DFT results

| compound | system | theory | remark | core-level Zr 3d binding-energy shift (relative to the mean line inside the orthorhombic Hf0.5Zr0.5O2 without the defect) [eV] |
|---|---|---|---|---|
| orthorhombic Hf₀.₅Zr₀.₅O₂(100)/amorphous SiO₂ stack | Zr atom (bonded to 1 H at 2.03 Å and 6 O at 2.07 to 2.50 Å; bonded to the added H; 1.4 Å into the orthorhombic Hf0.5Zr0.5O2 from the interface) at an O vacancy with added 2 H (charge +2; 0.7 Å into the amorphous SiO2 from the interface) in a stack | HSE06 ΔSCF | atoms' shifts narrowly missed their lab check; one small model of the interface; the alloy is an ordered stand-in; includes a wider rearrangement of the stack | 0.79 |